At the r2SCAN+rVV10 level, CaAgF3 (R-3) shows a density of 4.64 g/cm³, an energy above competing phases of 107 meV/atom and a cohesive energy of 4.54 eV/atom.